At the SevenNet-0 (machine-learned potential) level, Ca<sub>2</sub>CdO<sub>3</sub> in P-3m1 shows a formation energy per atom of -2.35 eV per atom.